Simulation summary

gas-phase reaction CH3NCCH2 → CH2CN + CH3 by RPBE//PBE0-D3(BJ) -> reaction enthalpy at 298 K 203.5 kJ/mol
interstitial H near the interface of amorphous SiO2 on amorphous InGaZnO4 (model 2), 1.5 Å into the amorphous SiO2 from interface 1, bonded to 1 O at charge +1, bonded to 1 O at charge -1 by HSE06 (remark: one site in one model; its depth differs with its charge) -> net spin moment (charge state +1) 0.00 μB, length of the H atom's shortest bond, to O (charge state +1) 0.970 Å, intrinsic atomic orbital (IAO) charge of the H atom (charge state +1) 0.39 e
the aqueous cleavage of the Si-C bond of Si(OSiH3)(OH)2-CH3 (a cluster model of a low-k organosilicate) by HF2⁻, 3 further explicit waters, etchant at 1 mol/L, an alternative to the lowest path found, associative path by ωB97M-V/C-PCM//B3LYP-D4 (remark: this method missed its lab check) -> Gibbs energy barrier at 25 °C (largest rise from the reactants or any minimum reached first) 165.4 kJ/mol
wurtzite Al0.75Sc0.25N with Hf on 2.08% of the cation sites and C on 2.08% of the anion sites, stress-free, one quasi-random Al35Sc12HfCN47 cell by PBEsol -> longitudinal sound speed along c at open circuit 8.62 km/s
the reactant complex of the gas-phase ligand exchange MoO2F2 + BH3 → MoH(O)2F + BH2F, singlet by ωB97X-D3(BJ) -> entropy at 298 K and 1 bar relative to the separated reactants -143.5 J/(mol K), Mo-B distance (additional bond between the two reactants) 2.40 Å, Mo-B Mayer bond order (additional bond between the two reactants) 0.28, O-B distance (additional bond between the two reactants) 1.50 Å, O-B Mayer bond order (additional bond between the two reactants) 0.77, total Hirshfeld charge on the first reactant's atoms 0.10 e
diamond cubic Si, Ni hopping between interstitial positions, path: the lowest for long-range travel, charge 0 by r2SCAN -> migration barrier 0.14 eV
AuAl2 (Fm-3m), fluorite-type structure, in tension along [110], other stresses relaxed by r2SCAN -> distance between the Au-Al neighbours that the load stretches most (at 12.5% tensile strain) 2.760 Å, distance between the Au-Al neighbours that the load stretches most (at 15% tensile strain) 2.799 Å, distance between the Au-Al neighbours that the load stretches most (at 17.5% tensile strain) 2.839 Å, distance between the Au-Al neighbours that the load stretches most (at 20% tensile strain) 2.879 Å, distance between the Au-Al neighbours that the load stretches most (at 22.5% tensile strain) 2.923 Å, distance between the Au-Al neighbours that the load stretches most (at 25% tensile strain) 2.966 Å
amorphous indium gallium zinc oxide with an atomic ratio of In:Ga:Zn = 1:3:6, O atom (bonded to 1 Ga and 3 Zn at 1.84 to 2.08 Å), defect-free, quenched sample 1 by HSE06 on r2SCAN geometries (remark: such values missed their lab check; a learned potential made the glass) -> quadrupole coupling C_Q of ¹⁷O -1.43 MHz
orthorhombic-phase Hf0.5Zr0.5O2 layer contacted on both sides by W(001), with oxygen added at 6.0 atoms nm⁻², W atom (bonded to 14 W at 2.69 to 3.27 Å; 3.2 Å into the electrode from the electrode's outer plane that the polarization points towards) in a stack by LAK ΔSCF on r2SCAN geometries (remark: atoms' shifts narrowly missed their lab check; one small model of the interface; the stack has a lower, rebuilt form) -> core-level W 4f7/2 binding energy (from the Fermi level, calibrated to one measured line) 31.04 eV, core-level W 4f binding-energy shift (relative to the mean line inside the electrode) 0.01 eV
amorphous Si3N4 surface bearing 4.3 fluorine atoms and 4.3 NH groups per square nanometer, etch step F2(g) → F (on a further H) + F (on a further N), with the surface's N-H parted, which frees HF (the first reaction of F2 near the Si-N back bond of (*N)SiF3; once the site has reacted with 2 HF), at a site with one Si that starts bonded to F at 1.57, F at 1.58, F at 1.58 and N at 1.67 Å, 1.16 nm² cell by rev-vdW-DF2//r2SCAN+rVV10 (remark: not checked against measurements; one patch of a glass that a learned potential made; one site of one small amorphous model; the surface is metastable, as it has a lower form) -> adsorption energy before reaction (negative if bound) -0.09 eV
InGaZnO4 quenched into the amorphous state at 270 K ps⁻¹, Ga atom (bonded to 4 O; 3.86 Å from the defect) at interstitial H (charge -1; as a hydroxyl; nearest metals Ga at 2.5 Å, Ga at 2.6 Å, Zn at 2.6 Å, Ga at 2.8 Å and Zn at 2.9 Å) by LAK on r2SCAN geometries (remark: such values missed their lab check; a learned potential made the glass; it may ionize in a larger cell; metals trap two of the electrons, and in HSE06 such forms are almost never as stable as charge +1) -> quadrupole coupling C_Q of ⁷¹Ga 18.3 MHz
solid Zn(C8H11N2)(Et) (C8H11N2 has SMILES CC(C)N=Cc1ccc[n-]1), molecular crystal, space group P21/c, 4 formula units per primitive cell by r2SCAN+rVV10//rev-vdW-DF2 (remark: the same calculation in rev-vdW-DF2 missed its lab check on differences between like compounds) -> static sublimation energy (no vibrations) 115.5 kJ/mol, sublimation enthalpy at 298 K (estimated as the static energy minus 2RT) 110.6 kJ/mol